Hf4AlC2As (#187) (keeping the Hf4SnC2As lattice) was studied in r²SCAN, where its resistivity ρ at 300 K equals 31 μΩ-cm.
PtAlSn (#216) was studied in GGA-PBEsol, where its resistivity ρ at 300 K equals 9 μΩ-cm.
Within GGA-PBEsol, RuRh3 (#47) is found to have a resistivity ρ at 300 K of 7 μΩ-cm.
YZr3 (P-6m2) was studied in r²SCAN, where its resistivity ρ at 300 K equals 95 μΩ-cm.
Within GGA-PBEsol, Zr3IrCoNiAl3 (#174) is found to have a resistivity ρ at 300 K of 42 μΩ-cm.
Within r²SCAN, V3Cu (Cmmm) is found to have a resistivity ρ at 300 K of 26 μΩ-cm.
Within r²SCAN, NbMo2 (Cmme) is found to have a resistivity ρ at 300 K of 8 μΩ-cm.
Within GGA-PBEsol, AlZn (#8) (keeping the AlCu lattice) is found to have a resistivity ρ at 300 K of 4 μΩ-cm.